Q: What does GFN1-xTB (tight binding) give for ordered In0.25Ga0.75P (Cm, monoclinic)?
A: The mean atomic volume is 23.2 Å3/atom.